Calculated properties

- yttrium nickel zinc boride (YNi3ZnB) (P6/mmm): r2SCAN Fermi-level DOS projected onto Y 4d orbitals (per eV per Y atom) 0.52, Fermi-level DOS projected onto Ni 3d orbitals (per eV per Ni atom) 0.34, Fermi-level DOS projected onto Zn 3d orbitals (per eV per Zn atom) 0.010, Fermi-level DOS projected onto B 2p orbitals (per eV per B atom) 0.26
- Ti6Pb2O (P-3m1): r2SCAN wavelength of the dip in R(λ) 410 nm, reflectance R(λ$_{dip}$) 42 %
- Rb$_4$Ce$_3$ScS$_8$ (#166): r2SCAN+rVV10 electron band mass 0.85 m₀
- Sr$_3$Ag$_2$In$_7$ (#166): r2SCAN calculated E$_g$ 0.00 eV